First-principles data

| Compound | Space group | Method | Result |
|---|---|---|---|
| CdMg6S7 | R3m, rhombohedral | PBEsol | hole effective mass (harmonic mean over directions) 0.617 m_0; G_VRH 18.03 GPa; VRH Young's modulus 49.02 GPa; single-crystal elastic constant C11 88.77 GPa; single-crystal elastic constant C12 45.91 GPa |
| In2Ga2AsSb3 | Pm, monoclinic | HISS | hole effective mass (harmonic mean over directions) 0.091 m_0 |